{"compound": "Mn2AuZn", "space_group": "P4/mmm", "system": "+2.25% uniaxial strain along [110]", "method": "SevenNet-0 (machine-learned potential)", "remark": "not the ground state", "energy relative to the unstrained cell [meV/atom]": 2.047, "uniaxial stress, positive in tension [GPa]": 1.899}